{"formula": "the reaction CO2* → CO* + O* on Ru(0001)", "xc": "RPBE//rev-vdW-DF2", "E_TS − E(gas-phase reactant) [eV]": 0.55}
{"formula": "gas-phase ligand exchange Ru(CH3)Cp(CO)2 + SiH2Cl2 → RuCpCl(CO)2 + SiH2ClCH3", "xc": "ωB97X-D3(BJ)", "activation entropy ΔS‡ at 298 K and 1 bar for the singlet pathway from isolated reactants [J/(mol K)]": -169.2, "zero-point energy correction to the activation enthalpy from separated reactants (singlet pathway) [kJ/mol]": 0.3}